First-principles data

| compound | space group | functional | result |
|---|---|---|---|
| WNi2Rh | Pnma, #62 | r2SCAN | number of 5d electrons per tungsten atom in filled states 4.9; tungsten 5d band centre (filled states only, Fermi level at zero) -3.53 eV; number of 3d electrons per nickel atom in filled states 8.8; nickel 3d band centre (filled states only, Fermi level at zero) -2.26 eV; number of 4d electrons per rhodium atom in filled states 8.3; rhodium 4d band centre (filled states only, Fermi level at zero) -3.48 eV |
| ScPd2Au8 | C2/m | r2SCAN | number of 3d electrons per scandium atom in filled states 1.8; scandium 3d band centre (filled states only, Fermi level at zero) -3.24 eV; number of 4d electrons per palladium atom in filled states 9.5; palladium 4d band centre (filled states only, Fermi level at zero) -2.17 eV; number of 5d electrons per gold atom in filled states 9.7; gold 5d band centre (filled states only, Fermi level at zero) -4.53 eV |
| KBa4Np3O12 | R-3, #148 | r²SCAN+U | number of 3p electrons per potassium atom in filled states 5.9; band center ε_3p − E_VBM of occupied K states -12.57 eV; number of 5p electrons per barium atom in filled states 5.9; band center ε_5p − E_VBM of occupied Ba states -12.56 eV; number of 6d electrons per neptunium atom in filled states 1.6; band center ε_6d − E_VBM of occupied Np states -4.11 eV |
| La2Cu4ZnAl3 | P-4m2, #115 | r2SCAN | number of 5d electrons per lanthanum atom in filled states 2.4; lanthanum 5d band centre (filled states only, Fermi level at zero) -2.12 eV; number of 4f electrons per lanthanum atom in filled states 0.1; lanthanum 4f band centre (filled states only, Fermi level at zero) -1.72 eV; number of 3d electrons per copper atom in filled states 9.7; copper 3d band centre (filled states only, Fermi level at zero) -3.29 eV |